Calculated properties

Within r²SCAN, monoclinic Ir3Rh3Ca2B4 (P2/m, No. 10) is found to have an interband imaginary permittivity ε″ at 3 eV of 12 and an interband imaginary permittivity ε″ at 5 eV of 8.0.
Within r²SCAN, tetragonal FeMn4Nb5 (P4/mmm, No. 123) is found to have an interband imaginary permittivity ε″ at 3 eV of 28 and an interband imaginary permittivity ε″ at 5 eV of 17.
tetragonal BiSn3Pt4Sr2 (P-4m2, No. 115) was studied in r²SCAN, where its interband imaginary permittivity ε″ at 3 eV equals 6.4 and its interband imaginary permittivity ε″ at 5 eV equals 7.6.
L12 Al3Sc was studied in r²SCAN, where its interband imaginary permittivity ε″ at 3 eV equals 20 and its interband imaginary permittivity ε″ at 5 eV equals 12.
tetragonal NiYSi3 (I4mm, No. 107) was studied in r²SCAN, where its interband imaginary permittivity ε″ at 3 eV equals 20 and its interband imaginary permittivity ε″ at 5 eV equals 11.
tetragonal Zn4Pt (I4/m, No. 87) was studied in r²SCAN, where its interband imaginary permittivity ε″ at 3 eV equals 13 and its interband imaginary permittivity ε″ at 5 eV equals 8.0.
Within r²SCAN, tetragonal Al2Au4Sr (I4/mmm, No. 139) is found to have an interband imaginary permittivity ε″ at 3 eV of 9.7 and an interband imaginary permittivity ε″ at 5 eV of 5.2.
Within r²SCAN, tetragonal Ni2YbGe2 (I4/mmm, No. 139) is found to have an interband imaginary permittivity ε″ at 3 eV of 10 and an interband imaginary permittivity ε″ at 5 eV of 7.0.
Within r²SCAN, hexagonal Al4Y3Si2 (P-62m, No. 189) is found to have an interband imaginary permittivity ε″ at 3 eV of 20 and an interband imaginary permittivity ε″ at 5 eV of 6.9.
hexagonal Al3Mg6Sr2 (P-62m, No. 189) was studied in r²SCAN, where its interband imaginary permittivity ε″ at 0.5 eV equals 111, its interband imaginary permittivity ε″ at 0.75 eV equals 56, its interband imaginary permittivity ε″ at 1 eV equals 29, its interband imaginary permittivity ε″ at 1.25 eV equals 28, its interband imaginary permittivity ε″ at 1.5 eV equals 19 and its interband imaginary permittivity ε″ at 2 eV equals 14.
Within r²SCAN, tetragonal CaSr (P4/mmm, No. 123) is found to have an interband imaginary permittivity ε″ at 3 eV of 1.8 and an interband imaginary permittivity ε″ at 5 eV of 2.1.
Within r²SCAN, V3C2 (P21/m) is found to have an interband imaginary permittivity ε″ at 3 eV of 13 and an interband imaginary permittivity ε″ at 5 eV of 11.
Within r²SCAN, orthorhombic Zn10Cu2Mg (Fmmm, No. 69) is found to have an interband imaginary permittivity ε″ at 3 eV of 11 and an interband imaginary permittivity ε″ at 5 eV of 3.1.
orthorhombic Ni2Mg3Tb2 (Cmmm, No. 65) was studied in r²SCAN, where its interband imaginary permittivity ε″ at 0.5 eV equals 52, its interband imaginary permittivity ε″ at 0.75 eV equals 45, its interband imaginary permittivity ε″ at 1 eV equals 53, its interband imaginary permittivity ε″ at 1.25 eV equals 37, its interband imaginary permittivity ε″ at 1.5 eV equals 29 and its interband imaginary permittivity ε″ at 2 eV equals 17.
hexagonal Sn6Au3Ba2 (P-62m, No. 189) was studied in r²SCAN, where its interband imaginary permittivity ε″ at 0.5 eV equals 50, its interband imaginary permittivity ε″ at 0.75 eV equals 43, its interband imaginary permittivity ε″ at 1 eV equals 37, its interband imaginary permittivity ε″ at 1.25 eV equals 29, its interband imaginary permittivity ε″ at 1.5 eV equals 30 and its interband imaginary permittivity ε″ at 2 eV equals 23.
Within r²SCAN, monoclinic Au2CuLa2 (C2/m, No. 12) is found to have an interband imaginary permittivity ε″ at 3 eV of 7.7 and an interband imaginary permittivity ε″ at 5 eV of 6.4.
tetragonal SnAu12Ag3 (P4/mmm, No. 123) was studied in r²SCAN, where its interband imaginary permittivity ε″ at 3 eV equals 7.8 and its interband imaginary permittivity ε″ at 5 eV equals 4.7.
cubic AgAu2Ge (Fm-3m, No. 225) was studied in r²SCAN, where its interband imaginary permittivity ε″ at 0.5 eV equals 5.5, its interband imaginary permittivity ε″ at 0.75 eV equals 6.3, its interband imaginary permittivity ε″ at 1 eV equals 14, its interband imaginary permittivity ε″ at 1.25 eV equals 29, its interband imaginary permittivity ε″ at 1.5 eV equals 41 and its interband imaginary permittivity ε″ at 2 eV equals 30.
Within r²SCAN, hexagonal Al3V12C8 (P6_3/mcm, No. 193) is found to have an interband imaginary permittivity ε″ at 0.5 eV of 65, an interband imaginary permittivity ε″ at 0.75 eV of 36, an interband imaginary permittivity ε″ at 1 eV of 26, an interband imaginary permittivity ε″ at 1.25 eV of 29, an interband imaginary permittivity ε″ at 1.5 eV of 27 and an interband imaginary permittivity ε″ at 2 eV of 23.
hexagonal AlTaNi2 (P6_3/mmc, No. 194) was studied in r²SCAN, where its interband imaginary permittivity ε″ at 0.5 eV equals 12, its interband imaginary permittivity ε″ at 0.75 eV equals 18, its interband imaginary permittivity ε″ at 1 eV equals 30, its interband imaginary permittivity ε″ at 1.25 eV equals 25, its interband imaginary permittivity ε″ at 1.5 eV equals 12 and its interband imaginary permittivity ε″ at 2 eV equals 18.
Within r²SCAN, rhombohedral Sn4AuPd2 (R-3m, No. 166) is found to have an interband imaginary permittivity ε″ at 0.5 eV of 66, an interband imaginary permittivity ε″ at 0.75 eV of 40, an interband imaginary permittivity ε″ at 1 eV of 38, an interband imaginary permittivity ε″ at 1.25 eV of 33, an interband imaginary permittivity ε″ at 1.5 eV of 26 and an interband imaginary permittivity ε″ at 2 eV of 24.
tetragonal Ru5WSc4 (P4/mmm, No. 123) was studied in r²SCAN, where its interband imaginary permittivity ε″ at 0.5 eV equals 59, its interband imaginary permittivity ε″ at 0.75 eV equals 25, its interband imaginary permittivity ε″ at 1 eV equals 24, its interband imaginary permittivity ε″ at 1.25 eV equals 28, its interband imaginary permittivity ε″ at 1.5 eV equals 27 and its interband imaginary permittivity ε″ at 2 eV equals 24.
Within r²SCAN, Sc2Rh5Ga (Pbam) is found to have an interband imaginary permittivity ε″ at 3 eV of 20 and an interband imaginary permittivity ε″ at 5 eV of 9.8.
Within r²SCAN, rhombohedral Cr3VHf2 (R-3m, No. 166) is found to have an interband imaginary permittivity ε″ at 3 eV of 19 and an interband imaginary permittivity ε″ at 5 eV of 8.0.
hexagonal V4GeC2Sb (P-6m2, No. 187) was studied in r²SCAN, where its interband imaginary permittivity ε″ at 0.5 eV equals 68, its interband imaginary permittivity ε″ at 0.75 eV equals 56, its interband imaginary permittivity ε″ at 1 eV equals 56, its interband imaginary permittivity ε″ at 1.25 eV equals 41, its interband imaginary permittivity ε″ at 1.5 eV equals 26 and its interband imaginary permittivity ε″ at 2 eV equals 17.
Within r²SCAN, tetragonal InRu5Si4 (P4/mmm, No. 123) is found to have an interband imaginary permittivity ε″ at 0.5 eV of 43, an interband imaginary permittivity ε″ at 0.75 eV of 27, an interband imaginary permittivity ε″ at 1 eV of 17, an interband imaginary permittivity ε″ at 1.25 eV of 12, an interband imaginary permittivity ε″ at 1.5 eV of 13 and an interband imaginary permittivity ε″ at 2 eV of 14.
trigonal Rh3Mg2Y (P-3m1, No. 164) was studied in r²SCAN, where its interband imaginary permittivity ε″ at 0.5 eV equals 45, its interband imaginary permittivity ε″ at 0.75 eV equals 50, its interband imaginary permittivity ε″ at 1 eV equals 35, its interband imaginary permittivity ε″ at 1.25 eV equals 23, its interband imaginary permittivity ε″ at 1.5 eV equals 20 and its interband imaginary permittivity ε″ at 2 eV equals 16.
Within r²SCAN, C14 Os2Ce is found to have an interband imaginary permittivity ε″ at 3 eV of 21 and an interband imaginary permittivity ε″ at 5 eV of 12.
Within r²SCAN, cubic In2Ca6O (Fm-3m, No. 225) is found to have an interband imaginary permittivity ε″ at 3 eV of 5.2 and an interband imaginary permittivity ε″ at 5 eV of 6.0.
VCoRuRh (Pmmm) was studied in r²SCAN, where its interband imaginary permittivity ε″ at 3 eV equals 26 and its interband imaginary permittivity ε″ at 5 eV equals 7.8.
Within r²SCAN, tetragonal Zn2KGe2 (I4/mmm, No. 139) is found to have an interband imaginary permittivity ε″ at 0.5 eV of 5.4, an interband imaginary permittivity ε″ at 0.75 eV of 6.7, an interband imaginary permittivity ε″ at 1 eV of 6.9, an interband imaginary permittivity ε″ at 1.25 eV of 6.8, an interband imaginary permittivity ε″ at 1.5 eV of 4.3 and an interband imaginary permittivity ε″ at 2 eV of 9.9.
Within r²SCAN, tetragonal Pd6TiMg (P4/mmm, No. 123) is found to have an interband imaginary permittivity ε″ at 0.5 eV of 30, an interband imaginary permittivity ε″ at 0.75 eV of 21, an interband imaginary permittivity ε″ at 1 eV of 19, an interband imaginary permittivity ε″ at 1.25 eV of 27, an interband imaginary permittivity ε″ at 1.5 eV of 40 and an interband imaginary permittivity ε″ at 2 eV of 41.